Simulation summary

free-standing (001) slab of polar orthorhombic (Pca21) Hf<sub>0.5</sub>Zr<sub>0.5</sub>O<sub>2</sub> with 6 cation layers, polar axis c, Hf and Zr in alternate planes, 1×2 cell, with 2 × (OH⁻ added on the positive face and H⁺ added on the negative face), doped with 2 Dy for Hf and 1 O vacancy per 53 Å² cell, dopants in the outermost cation layer at the polarization's positive face / LDA on r2SCAN+rVV10 geometries (remark: not checked against measurements; includes a lasting rearrangement of the host) / solution energy per Dy, taking up bixbyite Dy<sub>2</sub>O<sub>3</sub> and giving off monoclinic HfO<sub>2</sub> -0.288 eV per Dy
a free-standing (100) film of 6 cation layers cut from polar orthorhombic (Pca21) ZrO2, polar axis c, 1×2 cell, bare, doped with 2 Dy for Zr and 1 O vacancy per 51 Å² cell, dopants in the outermost cation layer / PBEsol on r2SCAN+rVV10 geometries (remark: not checked against measurements; the doped film is only metastable) / solution energy per Dy, taking up bixbyite Dy<sub>2</sub>O<sub>3</sub> and giving off monoclinic ZrO<sub>2</sub> 0.155 eV per Dy / ΔE<sub>vac</sub>(doped) − ΔE<sub>vac</sub>(undoped) with ΔE<sub>vac</sub> taken as dopant-side face minus far face -1.00 eV